When [1-100](11-28) STGB of hcp Zr is calculated with r²SCAN (remark: r2SCAN puts another bulk phase lower; may depend on the cell's size; the boundary is a wide layer), the shortest Zr-Zr distance is 2.86 angstrom.